Calculated properties

With MS2, we obtain for gallium on the aluminum site (GaAl) (9-fold site) in D011 nickel trialuminide (8.33% Ga-doped) a density of states within about 0.4 eV of the Fermi level of 0.278 states/eV per atom.
With PBEsol, we obtain for a neutral carbon vacancy defect (VC) (next to 6 Hf) in ZrHf4C5 (space group C2/m) (periodic cell with 30 atoms) a density of states within about 0.4 eV of the Fermi level of 0.176 states/eV per atom.
With PBEsol, we obtain for a neutral B interstitial in HfGe2 (space group Cmcm) (30-atom cell) a density of states within about 0.4 eV of the Fermi level of 0.295 states/eV per atom.
With r2SCAN, we obtain for Sn3CuO4 (space group Pmm2) a density of states within about 0.4 eV of the Fermi level of 0.212 states/eV per atom.
Calculations on antimony on the selenium site (SbSe) (site 5 of 5) in Pt3SSe5 (space group Cm) (1-in-15 replacement) with LDA yield a density of states within about 0.4 eV of the Fermi level of 0.265 states/eV per atom.
With LDA, we obtain for antimony on the tin site (SbSn) in SnGe4C (space group P3m1) (1-in-4 replacement) a density of states within about 0.4 eV of the Fermi level of 0.179 states/eV per atom.
With PBE, we obtain for a neutral aluminum vacancy defect (VAl) (next to 6 Al, 1 Cd and 3 Cu) in Al8CdCu3 (space group Cmmm) (periodic cell with 24 atoms) a density of states within about 0.4 eV of the Fermi level of 0.316 states/eV per atom.
With PBEsol, we obtain for V3HfO8 (space group Pmmm) a density of states within about 0.4 eV of the Fermi level of 0.547 states/eV per atom, a spin polarisation near the Fermi level of 93.42 % and a largest spin moment on one atom of 1.094 μB.
With revPBE, we obtain for SnSi4Ge2C3 (space group Imm2) a density of states within about 0.4 eV of the Fermi level of 0.072 states/eV per atom.
With r2SCAN, we obtain for Re18SeN5 (space group P1) (near configuration) a density of states within about 0.4 eV of the Fermi level of 0.418 states/eV per atom.
With PBEsol, we obtain for a neutral carbon vacancy defect (VC) (site 2 of 6) in TaSiC2 (space group P3m1) (periodic cell with 36 atoms) a density of states within about 0.4 eV of the Fermi level of 0.279 states/eV per atom.
Calculations on a neutral silver vacancy defect (Va_{Ag}) in AlVAg2O4 (space group P-3m1) (periodic cell with 32 atoms) with PBE yield a density of states within about 0.4 eV of the Fermi level of 0.250 states/eV per atom, a spin polarisation near the Fermi level of 89.94 %, a net spin moment of the cell of 6.996 μB and a largest spin moment on one atom of 1.565 μB.
Calculations on platinum on the copper site (PtCu) in theta-Ga2Cu (25% Pt-doped, under -0.75% (001) epitaxial strain) with LDA yield a density of states within about 0.4 eV of the Fermi level of 0.267 states/eV per atom.
Calculations on tantalum on the titanium site (TaTi) in h-Al2Ti (1-in-12 replacement) with PBEsol yield a density of states within about 0.4 eV of the Fermi level of 0.468 states/eV per atom.
Calculations on Ir6YLuBC3 (space group P-6m2) with RPBE yield a density of states within about 0.4 eV of the Fermi level of 0.392 states/eV per atom.
With SCAN, we obtain for SnAuY (space group P63mc) a density of states within about 0.4 eV of the Fermi level of 0.211 states/eV per atom.
Calculations on TaV5N6 (space group P-62m) with r2SCAN yield a density of states within about 0.4 eV of the Fermi level of 0.305 states/eV per atom.
With LDA, we obtain for Ge substituting for Al (site 1 of 2) in ScAl3 (space group P4/mmm) (under -1.5% of biaxial strain in the (001) plane, 4.17% Ge) a density of states within about 0.4 eV of the Fermi level of 0.320 states/eV per atom.
With PBE+D3(BJ), we obtain for a neutral H interstitial in MoTaS4 (space group P-6m2) (24-atom cell) a density of states within about 0.4 eV of the Fermi level of 0.219 states/eV per atom.
Calculations on a neutral lutetium vacancy defect (VLu) in AuCu3-type Pd3Lu (periodic cell with 32 atoms) with PBE (remark: doubtful) yield a density of states within about 0.4 eV of the Fermi level of 0.682 states/eV per atom.
Calculations on iron on the nickel site (FeNi) in hexagonal nickel selenide (space group P63/mmc) (1-in-16 replacement) with PBEsol yield a density of states within about 0.4 eV of the Fermi level of 0.727 states/eV per atom, a spin polarisation near the Fermi level of -6.28 %, a net spin moment of the cell of 1.634 μB and a largest spin moment on one atom of 1.441 μB.
With PBEsol, we obtain for nitrogen on the carbon site (NC) in β-Mn-type Al2Mo3C (1-in-4 replacement) a density of states within about 0.4 eV of the Fermi level of 0.687 states/eV per atom.
Calculations on Mo2Ta3C5 (space group C2/m) with LDA yield a density of states within about 0.4 eV of the Fermi level of 0.383 states/eV per atom.
Calculations on Ir4SiGe3 (space group R3) with PBE yield a density of states within about 0.4 eV of the Fermi level of 0.207 states/eV per atom.